r²SCAN+rVV10 predicts that an O atom (in Cl3H2HfO2Y; bonded to Hf and Y) of the adsorbed product of the step Y-O-H* + HfCl4 → Y-O-HfCl3* + HCl (earlier: YCp3 binds at O-H and loses Cp as CpH, then H2O replaces the grafted group's Cp with OH, releasing CpH (twice)) on α-cristobalite SiO2 (101) with silanol number α_OH = 4.9 nm⁻² (single silanols) (surface concentration Γ = 0.61 nm⁻²) (remark: one OH had gained or lost an atom beforehand, which the equation doesn't show; the product may have lower forms) has a bond length O-Hf of 1.83 Å, a bond length O-Y of 2.17 Å and a height above the adsorbate-free surface's top heavy atom of 2.6 Å. PBEsol on r²SCAN geometries predicts that the N recoil in Si3N4 (silicon nitride) (beta-Si3N4 lattice, 182 atoms, 0 K, site with 3 Si nearest neighbours and on no triad axis, knock-on direction ca. 3° off [0001], at 34° to an outgoing bond vector, extrapolating to pass 0.1 Å from an N site after 2.9 Å, single run at recoil energy 20.6 eV) (remark: not checked against measurements) has an energy stored in the relaxed damage of 6.11 eV. DFT (r2SCAN) gives Si at the (20-21)[1-210] symmetric tilt grain boundary of hcp Ru (replacing the most tightly squeezed ruthenium atom, one solute atom for every 0.72 nm²) (remark: this method missed its lab check) a segregation energy from a substitutional site in bulk Ru (negative if bound) of -0.19 eV. r²SCAN ΔSCF on r²SCAN+rVV10 geometries gives a Ti atom (in Cl3Ti; bonded to 3 Cl, and to 2 O of the surface) of reacted TiCl4 (split into Cl3Ti (on Hf and O) and Cl (on Hf)) on clean m-HfO2(001) (surface concentration Γ = 0.95 nm⁻²) (remark: its lab check passed, but had no case like this; the surface is metastable, as it has a lower form; its calibration, in a metal, may not carry over; other products may be lower; less sure, as electrons probably drifted into a level that the hole pulls down; less sure for a transition metal in a compound) a core-level Ti 2p3/2 binding energy (from the vacuum level of the adsorbate-free surface, calibrated to one measured line) of 463.33 eV. rev-vdW-DF2 gives Cp/Co(0001) (simulation cell of 1.33 nm² in the surface plane) a work function (0.8 per nm²) of 4.55 eV, a mean Bader charge per adsorbate (0.8 per nm²) of -0.44 e, a work function (1.5 per nm²) of 4.07 eV, a mean Bader charge per adsorbate (1.5 per nm²) of -0.51 e, a work function (2.3 per nm²) of 3.71 eV and a mean Bader charge per adsorbate (2.3 per nm²) of -0.56 e. ωB97M-V//ωB97X-D3(BJ) predicts that the gas-phase dissociative electron attachment e⁻ + MoCp(NH2) → MoCp⁻ + NH2 (remark: not checked against measurements) has a thermochemical threshold energy at 0 K of 3.30 eV. DFT (r2SCAN) gives a pair made of an interstitial hydrogen atom and an oxygen monovacancy in beta-gallium oxide (O site with 4 Ga ligands, mean bond length 2.01 Å, net spin moment 0 μB when the charge is +3 and 1 μB when it is +2, metastable geometry at charge +2) (remark: one charge is never the lowest (negative U); the pair isn't bound at some charges) a mass-weighted displacement ΔQ between the charge states (+3/+2) of 3.03 amu^½ Å and a largest displacement of an atom between the charge states (+3/+2) of 0.37 Å. LAK on r²SCAN geometries gives a Zn atom (bonded to 4 O; 2.71 Å from the defect) at interstitial H (charge -1; as H on metal; nearest metals In at 1.8 Å, Ga at 2.6 Å, Zn at 2.7 Å, Zn at 2.7 Å and In at 2.7 Å) in non-crystalline In–Ga–Zn oxide with [In]:[Ga]:[Zn] = 2:1:1 (remark: such values missed their lab check; a learned potential made the glass; usually not the lowest form at this charge; includes a lasting rearrangement of the glass) a quadrupole coupling C_Q of ⁶⁷Zn of 18.3 MHz. harmonic transition-state theory on RPBE//rev-vdW-DF2 gives the reaction CH2CHCHCCH2* → CH2CCHCCH2* + H* on Ni/Si-terminated NiSi(010) (axes b < a < c) (remark: only an estimate, as no saddle converged) a log10 of the forward rate constant in s⁻¹ (200 °C) of 3.1, a log10 of the forward rate constant in s⁻¹ (300 °C) of 4.8, a log10 of the forward rate constant in s⁻¹ (400 °C) of 6.0, a log10 of the backward rate constant in s⁻¹ (300 °C, per site at unit coverages) of 4.8 and a log10 of the reaction probability per collision from the gas (300 °C) of 0.0. rev-vdW-DF2 predicts that Ni(111) with adsorbed CH3N(CH2)CH2CN(CH3)CH3 has a shortest bond from adsorbate C to surface Ni of 1.90 Å, a shortest bond from adsorbate N to surface Ni of 2.02 Å, a C-N bond length within the adsorbate of 1.48 Å and a C-C bond length within the adsorbate of 1.52 Å. DFT (r2SCAN) predicts that silver subfluoride (Ag2F) [No. 164] (at the r2SCAN equilibrium geometry) has a product ρλ of resistivity and mean free path (constant mean free path, along a) of 17.0 ×10⁻¹⁶ Ω m², a product ρλ of resistivity and mean free path (constant mean free path, along c) of 101 ×10⁻¹⁶ Ω m² and a product ρλ of resistivity and mean free path (constant mean free path, from the conductivity's mean over directions) of 23.5 ×10⁻¹⁶ Ω m². DFT (PBEsol) gives rock-salt CaO (stress-free, space group Fm-3m, pseudocubic axes a ≤ b ≤ c) (remark: the same calculation in r2SCAN+rVV10 missed its lab check) a soft-mode frequency along a of 273 cm-1, a soft-mode frequency along b of 273 cm-1, a soft-mode frequency along c of 273 cm-1, a soft-mode share of the ionic permittivity along a of 1, a soft-mode share of the ionic permittivity along b of 1 and a soft-mode share of the ionic permittivity along c of 1. transition-state theory on rev-vdW-DF2//r²SCAN+rVV10 gives the reaction Si-H* + SiH3Me → Si-SiH2Me* + H2 (SiH3Me = methylsilane) on Si0.5Ge0.5(100)-2×1 surface with one hydrogen atom bonded to each end of every dimer (at a gas pressure of 10 Pa, in a 1.22 nm² simulation cell) (remark: this method missed its lab check on sticking probabilities; one random arrangement of the alloy; other bonds change too; with estimated vibrations) a log10 of the net rate per site in s⁻¹, ignoring competing reactions (150 °C) of -20.5, a log10 of the net rate per site in s⁻¹, ignoring competing reactions (250 °C) of -16.3, a log10 of the net rate per site in s⁻¹, ignoring competing reactions (350 °C) of -13.5 and a log10 of the net rate per site in s⁻¹, ignoring competing reactions (450 °C) of -11.4. DFT (r2SCAN) gives an O atom (bonded to 2 In and 1 Zn; 3.69 Å from the defect) at an O vacancy (charge 0; the missing O was bonded to 1 In, 1 Ga and 1 Zn; nearest metals Ga at 1.7 Å, Zn at 1.8 Å, In at 2.4 Å, Zn at 3.2 Å and In at 3.4 Å) in amorphous InGaZnO4 (remark: such values missed their lab check; a learned potential made the glass) a quadrupole coupling C_Q of ¹⁷O of 5.20 MHz and a field-gradient asymmetry η of 0.22. hybrid DFT (HSE06) predicts that hafnium replacing aluminum in alpha-alumina (M_tot = 0 μ_B at q = +1, M_tot = 1 μ_B at q = 0) (remark: such values missed their lab check) has an emission width at 0 K (hole capture at charge 0) of 0.71 eV. HSE06 on r²SCAN geometries predicts that an O atom (bonded to 2 In and 2 Zn; to 2 In, 1 Ga and 1 Zn without the defect; 3.80 Å from the defect) at an O vacancy holding one H (charge +1; as H on metal; the missing O was bonded to 2 In, 1 Ga and 1 Zn; nearest metals In at 2.1 Å, Ga at 2.1 Å, In at 2.2 Å, Zn at 2.4 Å and Zn at 3.4 Å) in non-crystalline In–Ga–Zn oxide with [In]:[Ga]:[Zn] = 4:1:1 (remark: such values missed their lab check; a learned potential made the glass) has a quadrupole coupling C_Q of ¹⁷O of 3.01 MHz. ωB97X-D3(BJ) gives the product-side complex on the gas-phase ligand-exchange pathway from IrF6 + Zn(C2H5)2 to Ir(C2H5)F5 + Zn(C2H5)F (total spin 3/2) a Zn-F distance (bond that the reaction forms) of 1.78 Å and a Zn-F Mayer bond order (bond that the reaction forms) of 0.82. DFT-LDA gives wurtzite AlN alloyed with Ca and Zr at 16.7% and 16.7% of the cation sites, respectively (film orientation (0001), -3% biaxial strain, Al32Ca8Zr8N48 simulation cell, one quasi-random structure) (remark: not checked against measurements) a longitudinal sound speed along c at open circuit of 8.68 km/s. HISS gives a Si vacancy with added 2 H near the interface of HfO2/SiO2 on Si0.75Ge0.25(001) strained to Si (d = 3.1 Å into Si0.75Ge0.25, measured from interface 1 (SiO2 on the upper (001) face of Si0.75Ge0.25)) (remark: one site in one model; one charge is only metastable; the same calculation in HSE06 missed its lab check) a transition level above valence band of Si0.75Ge0.25 (-1/-2) of 1.52 eV. RPBE//rev-vdW-DF2 predicts that CH3CH2CH2* → CH3CH2CH* + H* on the Al-terminated Al3Ti(110) surface has an activation barrier from the adsorbed reactant of 1.31 eV. HSE06 on r²SCAN geometries predicts that an H atom (neighbours In at 1.87 Å (which has 5 O), In at 1.99 Å (4 O); nearest O at 2.43 and 2.67 Å) at an O vacancy holding one H (charge -1; as H on metal; the missing O was bonded to 3 In; nearest metals In at 1.9 Å, In at 2.0 Å, In at 2.4 Å, In at 2.7 Å and Zn at 4.0 Å) in a-InZnO (In:Zn = 5:1) (remark: such values missed their lab check, which had only other elements; a learned potential made the glass; the structure isn't a minimum in HSE06; it may ionize in a larger cell; metals trap two of the electrons, and in HSE06 such forms are almost never as stable as charge +1) has a quadrupole coupling C_Q of ²H of 0.037 MHz and a field-gradient asymmetry η of 0.88. r²SCAN+rVV10 gives a freestanding Hf0.5Zr0.5O2 membrane with (010) faces and 6 cation layers, derived from the polar oIII polymorph (Pca2_1) ([001] polar axis, layer-by-layer Hf/Zr ordering, peroxide-type O adsorption on both faces (1 added O per face per 27 Å²)) (remark: not checked against measurements) a mean bond length of peroxide O bound to 2 cations (at the face with the higher vacuum level) of 2.22 Å and a mean Bader charge of peroxide O bound to 2 cations (at the face with the higher vacuum level) of -0.68 e. rev-vdW-DF2 gives the surface reaction CH3CH2C(O)CCCHCHC_ads → CH3CH2C(C)O_ads + CCHCHC_ads over Mo(321) (remark: not checked against measurements) a reaction energy (each species adsorbed separately) of -0.52 eV. transition-state theory on rev-vdW-DF2//r²SCAN+rVV10 (no better than guessing on published processes) gives the initial uptake of bis(ethylbenzene)molybdenum with no inhibitor on bare TiN(100) versus amorphous Al2O3 with 7.2 OH per nm² (precursor at 10 Pa) (remark: this method missed its lab check on sticking probabilities; first steps on ideal surfaces, not a film's selectivity; one patch of a glass that a learned potential made; the slab has a lower form; this approach missed its lab check on selectivity; uptake on Al2O3 may be too low; uptake on TiN(100) may be too high) a log10 of the uptake rate on TiN(100) over that on Al2O3 (150 °C) of 5.6. DD-RSH-CAM predicts that an interstitial nickel atom in wurtzite aluminum nitride [No. 186] (remark: a lower state may be missing; this method missed its lab check on levels) has an emission width at 300 K (hole capture at charge +1) of 0.71 eV. DD-PBE0 + transition-state theory with r²SCAN prefactors gives missing oxygen atom in amorphous In-Ga oxide with an In-to-Ga atomic ratio of 1:2 (simulation cell of 180 atoms, sample ID 2) (remark: a learned potential made the glass; not checked against measurements; corrected for the glass's own relaxation) a log10 of the defect's diffusivity in cm²/s (at 100 °C, Fermi level at the conduction band minimum, with trapping at charge 0) of -35.7, a log10 of the defect's diffusivity in cm²/s (at 200 °C, Fermi level at the conduction band minimum, with trapping at charge 0) of -28.4, a log10 of the defect's diffusivity in cm²/s (at 300 °C, Fermi level at the conduction band minimum, with trapping at charge 0) of -23.7 and a log10 of the defect's diffusivity in cm²/s (at 400 °C, Fermi level at the conduction band minimum, with trapping at charge 0) of -20.3. scalar-relativistic r²SCAN predicts that an isolated neutral O–Ag atom pair (lowest-lying electronic state obtained) has a highest occupied orbital energy (1.1 Å apart) of -5.61 eV, a highest occupied orbital energy (1.2 Å apart) of -5.81 eV, a highest occupied orbital energy (1.3 Å apart) of -5.92 eV, a highest occupied orbital energy (1.4 Å apart) of -5.99 eV, a highest occupied orbital energy (1.5 Å apart) of -5.95 eV and a highest occupied orbital energy (1.6 Å apart) of -5.87 eV. optB88-vdW//rev-vdW-DF2 predicts that atomic H adsorbed on Co/Si-terminated CoSi(100) precovered with 3.8 CO per nm² (1.56 nm² cell) (remark: the same calculation in rev-vdW-DF2 missed its lab check on clean surfaces) has a formation energy (against H2(g)) of -0.18 eV. DFT (r2SCAN) predicts that an O atom (bonded to 2 Ga and 2 Zn; 3.05 Å from the defect) at an O vacancy holding one H (charge -1; as H on metal; the missing O was bonded to 2 In and 1 Ga; nearest metals In at 2.0 Å, In at 2.3 Å, Ga at 2.4 Å, Ga at 3.0 Å and Zn at 3.5 Å) in non-crystalline In–Ga–Zn oxide with [In]:[Ga]:[Zn] = 3:1:2 (remark: such values missed their lab check; a learned potential made the glass; metals trap two of the electrons, and in HSE06 such forms are almost never as stable as charge +1) has a quadrupole coupling C_Q of ¹⁷O of -2.44 MHz and a field-gradient asymmetry η of 0.52. DFT (PBEsol) gives wurtzite AlN alloyed with Be and Si at 16.7% and 16.7% of the cation sites, respectively (zero pressure, one Al32Be8Si8N48 SQS) (remark: the same calculation in HSE06 missed its lab check) a theoretical band gap (counting any defect levels) of 3.7 eV. ωB97X-D3(BJ) predicts that the transition state of the gas-phase reaction MoOCl4 + SiH3OH → MoO(OSiH3)Cl3 + HCl (singlet path; second reactant: a molecular model of a lone silanol, in its smallest model; surface modeled: silica) has a magnitude of the imaginary frequency of 870 cm-1 and a total Hirshfeld charge on the first reactant's atoms of 0.00 e. HSE06-D3(BJ)//r²SCAN+rVV10 predicts that the etch step (*Ge)2(*GeCl)GeCl + Cl(g) → (*Ge)2GeCl2 + *GeCl• (Cl• breaking the Ge-Ge dimer bond) on mono-Cl-terminated Ge(100)-(2×1) (one Cl bonded to each dimer atom) (lateral cell area of 1.28 nm²) (remark: not checked against measurements; without the halogen atom's spin-orbit coupling) has a reaction energy (from the separated reactants to the product) of -1.67 eV.